First-principles data

HfO2 (hafnia) (space group Pca21), complex of a zirconium dopant on a hafnium site and a silicon dopant on a hafnium site, charge +1, spin 1/2, about C1 symmetry, nucleus: O with 1 Si at 1.87 Å and 2 Hf at 2.10 to 2.23 Å, 2.22 Å from the atom with the most spin by HSE06 (remark: the electron may be partly the host's own) → principal ¹⁷O hyperfine value (smallest in size) -8.66 MHz, principal ¹⁷O hyperfine value (middle in size) -9.32 MHz, principal ¹⁷O hyperfine value (largest in size) -139 MHz, core-polarization part of the isotropic ¹⁷O hyperfine coupling 36.8 MHz
α-cristobalite SiO2(101) with 4.9 single silanols per nm², etch step (*CH2)SiF(CH3)2 + HF(g) → *CH3 + SiF2(CH3)2(g) (HF breaking the last Si-C back bond), 1.63 nm² cell by HSE06-D3(BJ)//r2SCAN+rVV10 with a ωB97M-V cluster correction (remark: r2SCAN+rVV10 missed its lab check on barriers) → activation barrier (from the adsorbed state) 1.66 eV, transition-state energy (relative to the separated reactants) 1.33 eV, reverse barrier (from the adsorbed products) 2.83 eV
Ni2Si (dinickel silicide) (space group Pnma), sodium dopant on a nickel site, the lowest of the inequivalent sites, rich limits set by the pure elements or spontaneous vacancies, ignoring other compounds by r²SCAN (remark: not checked against measurements) → solution energy (Ni-rich, Na from bulk Na) 2.66 eV, solution energy (Si-rich, Na from bulk Na) 1.87 eV
the reaction CH3NC(CH3)NC* → CH2NC(CH3)NC* + H* on Co(0001) by rev-vdW-DF2 (remark: not checked against measurements) → reaction energy (each species adsorbed separately) 0.01 eV
IrCl(CO)3 on the Al/Ir-terminated (110) surface of IrAl at an initial Cl coverage of 5.9 atoms nm⁻², 1.02 nm² cell by rev-vdW-DF2 (remark: the layer rearranges into a higher form than its reference, and a lower one may exist; an adsorbed state may be short-lived) → net Bader charge on the adsorbate -1.02 e, work function change on adsorption 0.56 eV, highest harmonic wavenumber of the adsorbate 2036 cm-1
GeS2 glass, one H2O molecule, at one cell's lowest site, centred 1.95 Å from the nearest atom of the undisturbed glass, closest contact O to Ge 1.94 Å by r2SCAN+rVV10 (remark: not checked against measurements; a learned potential made the glass; bonds of the glass change) → solution energy (from the free gas, negative if bound) -0.86 eV, zero-point correction to the solution energy 0.08 eV
a-In-Ga-O (cation ratio In:Ga = 1:2), O atom (bonded to 1 In and 2 Ga; 2.52 Å from the defect) at interstitial H (charge -1; as a hydroxyl; nearest metals Ga at 2.4 Å, Ga at 2.5 Å, Ga at 2.7 Å, Ga at 2.8 Å and In at 3.2 Å) by HSE06 on r2SCAN geometries (remark: such values missed their lab check; a learned potential made the glass; it may ionize in a larger cell; metals trap two of the electrons, and in HSE06 such forms are almost never as stable as charge +1) → quadrupole coupling C_Q of ¹⁷O 5.91 MHz
an In dangling bond (backed by two As and one O) near the interface of HfO2 on In-terminated InAs(001), 0.3 Å into the InAs from interface 1, the upper cation-terminated (001) face of InAs against HfO2, total charge 0, reaction: In• + HCl → In-Cl + H by r²SCAN (remark: one path at one site in one model; not checked against measurements) → reaction energy from separated reactants to separated products 1.04 eV
β-Si3N4 (space group P63/m), interstitial Ir, charge -2, spin 1/2, about C3h symmetry, nucleus: Si with 4 N at 1.72 to 1.74 Å, 6.05 Å from the atom with the most spin, mean of 6 alike by DD-PBE0 on HSE06 geometries (remark: this charge is never the stable one) → net spin on the atom (in its Voronoi cell) 0.000 electrons
pristine Cu(111), N atom (bonded to H and 2 C, and to Cu of the surface) of intact adsorbed HNEtMe, coverage 1.14 per nm² by r2SCAN+rVV10 → bond length N-H 1.02 Å, shortest bond length N-C 1.47 Å, longest bond length N-C 1.48 Å, bond length N-Cu (to the surface) 2.13 Å, height above the adsorbate-free surface's top heavy atom 2.3 Å
gas-phase reaction HfCp2Cl2 + cyclo[NHSiH2NHSiH2] → Hf(NHSiH2NHSiH2(cyclo[CHCHCHCHCH]))CpCl2, second reactant: a molecular model of a silazane ring of two Si; surface modeled: silicon nitride by ωB97M-V//ωB97X-D3(BJ) (remark: not checked against measurements; the new group bends back onto the metal, which a surface may not allow; a structure keeps a stray imaginary mode) → reaction enthalpy at 298 K -21.9 kJ/mol, Gibbs energy of reaction at 100 °C and 1 bar 42.3 kJ/mol, Gibbs energy of reaction at 200 °C and 1 bar 60.9 kJ/mol, Gibbs energy of reaction at 300 °C and 1 bar 79.5 kJ/mol, Gibbs energy of reaction at 400 °C and 1 bar 98.1 kJ/mol
gas-phase dissociative electron attachment e⁻ + Hf(CF3)(NMe2)3 → Hf(CF3)(NMe2)2 + NMe2⁻ by ωB97M-V//ωB97X-D3(BJ) (remark: not checked against measurements) → thermochemical threshold energy at 0 K 3.90 eV
undercoordinated O with one Si neighbor near the interface of amorphous SiO2 on monolayer MoS2, 3.4 Å into the amorphous SiO2 from interface 2 by HISS (remark: one site in one model; the same calculation in HSE06 missed its lab check) → transition level above valence band of monolayer MoS2 (0/-1) 1.04 eV
a shorted capacitor of polar (Pca21) Hf0.5Zr0.5O2 (001) between Ta-ended TaN(111) electrodes, 8 cation planes thick, ordered alloy, rock-salt TaN strained to fit the film, abrupt single-domain model, polarization counted from cubic fluorite, with 1/2 O removed and 1/2 N added for each outermost cation at its top interface, polarized toward the top interface by RPBE on r2SCAN+rVV10 geometries (remark: not checked against measurements; an electrode reconstructed; an electrode reconstructed in the reference capacitor; includes any change in the interface's reconstruction) → energy change from the stoichiometric interface (relative to O2 and N2 at 0 K, uncorrected) 2.36 eV per O replaced
wurtzite AlN with 8.33% Mg and 8.33% Zr on the cation sublattice, (0001) film at +1% biaxial strain, one quasi-random Al40Mg4Zr4N48 cell, uniform polarization reversal through the layered hexagonal structure by HSE06 on r2SCAN+rVV10 geometries → calculated band gap (at the transition state) 2.73 eV
B-for-Si substitution at the CSL interface of tetragonal WSi2(110) and TiN(111) (N-terminated), substituting on the most open Si site, one solute atom per 0.71 nm², matched at 4:9 surface cells, rotated by 0.2°, TiN strained by 1.2% and 0.4% by r²SCAN (remark: not checked against measurements; an idealized interface, with no sites tried inside the TiN) → segregation energy from a substitutional site in bulk WSi2 (negative if bound) 0.23 eV
silicon native-oxide cluster Si(OSiH3)2(SiH3)-H: Si-H cleavage by aqueous HF2⁻ with NH4⁺, 3 further explicit waters, etchant at 1 mol/L, its parts already together, associative path by LC-ωPBE-D3(BJ)/SMD//B3LYP-D4 (remark: this method missed its lab check; the change with temperature is unreliable) → log10 of the Eyring rate per bond in s⁻¹ (80 °C, 1 mol/L of preassociated etchant) 1.5
TiB2 (titanium diboride) (space group P6/mmm), F at a vacancy trap on the Ti sublattice, F next to 1 B, including the vacancy's formation, F taken from HF with release of H2, removed Ti referred to the pure element by PBEsol on rescaled r2SCAN geometries (remark: not checked against measurements) → solution energy (without zero-point energy) 9.07 eV, solution energy (with zero-point energy from r2SCAN) 9.03 eV
aqueous-phase reaction of H2O2 with the zirconium silicate model cluster Zr(OH)3–OSi(OH)3 that breaks the Zr–O bond but preserves the O–O bond, 3 further explicit waters, etchant at 1 mol/L, a path on which the metal first binds the new group by PBE0-D3(BJ)/SMD//B3LYP-D4 (remark: this method missed its lab check; the change with temperature is unreliable; the metal has fewer neighbors than in many solids, so may react far more easily than its film; the metal may hold too few waters; ωB97M-V's barriers on metals are below measured ones; forms with a further bridge, which can be much lower, were left out) → log10 of the Eyring rate per bond in s⁻¹ (80 °C, 1 mol/L of etchant) 5.7
anatase titania, complex of a nitrogen dopant on an oxygen site and a nitrogen dopant on an oxygen site, charge -1, spin 1/2, about C1 symmetry, nucleus: Ti with 5 O at 1.92 to 2.00 Å and 1 N at 1.97 Å, 1.97 Å from the atom with the most spin by PBEsol on HSE06 geometries (remark: this charge is never the stable one) → isotropic ⁴⁷Ti hyperfine coupling a 2.77 MHz, axial ⁴⁷Ti hyperfine coupling b (A∥ = a + 2b) 0.27 MHz, net spin on the atom (in its Voronoi cell) -0.009 electrons
single tin atom on the (0001) face of ruthenium by transition-state theory on RPBE with r2SCAN+rVV10's prefactor (remark: the same calculation in r2SCAN+rVV10 missed its lab check on barriers) → rate per path of hopping in the easiest direction (25 °C) 7e+10 s⁻¹
gas-phase dissociative ionization e⁻ + CoCp(NCMe) → CoCp⁺ + MeCN + 2 e⁻, NCMe: acetonitrile by B2GP-PLYP-D3(BJ)//ωB97X-D3(BJ) (remark: not checked against measurements; a ground state's spin is unsure; spin-contaminated) → thermochemical threshold energy at 0 K 7.98 eV
Sr/Ta-codoped Hf0.5Zr0.5O2 in the antipolar Pbca phase, 6.25 cation% Sr and 12.5 cation% Ta, stress-free, one quasi-random Hf13Zr13Ta4Sr2O64 cell by r2SCAN+rVV10 → mean Bader charge of Ta 3.03 e, mean Bader charge of Hf 2.73 e, mean Bader charge of Zr 2.69 e, mean Bader charge of Sr 1.58 e, mean Bader charge of O -1.34 e
NH3-assisted H2O2 oxidation of the Si-Si bond of the Si model cluster SiH(SiH3)(OH)-SiH3 in aqueous solution, 3 further explicit waters, etchant at 1 mol/L, its parts already together, multistep oxidation by PBE0-D3(BJ)/SMD//B3LYP-D4 (remark: this method missed its lab check) → Gibbs energy barrier at 25 °C (largest rise from the reactants or any minimum reached first) 42.9 kJ/mol, log10 of the Eyring rate per bond in s⁻¹ (25 °C, 1 mol/L of preassociated etchant) 5.3